With DFT (LDA), we obtain for rock-salt InN [Fm-3m] a calculated bandgap energy of 0.2 eV. In experiments on InN (P63mc), the band gap is 0.7 eV (approximate). Calculations on clinopyroxene MnGeO$_{3}$ (FM spin arrangement) with B1WC yield a calculated bandgap energy of 1.8 eV. With hybrid DFT (HSE06), we obtain for Al$_{3}$Te$_{2}$Se$_{2}$ [C2/m, no. 12] (-0.75% (100) biaxial strain) a calculated bandgap energy of 0.0 eV. With PBEsol+DMFT, we obtain for CrTi3C2N2 [P-6m2] a calculated bandgap energy of 0.0 eV.